First-principles data

At the HSE06 level, the Tc_{Si} defect in diamond cubic elemental silicon (charge 0, spin 1/2, about D2d symmetry, nucleus: Si with 4 Si at 2.35 to 2.36 Å, 3.86 Å from the atom with the most spin, mean of 4 alike) (remark: the isotropic part lacks core polarization) shows a Fermi-contact hyperfine coupling a for silicon-29 of -24.9 MHz and a ²⁹Si anisotropic hyperfine parameter b (with A∥ = a + 2b) of -2.69 MHz.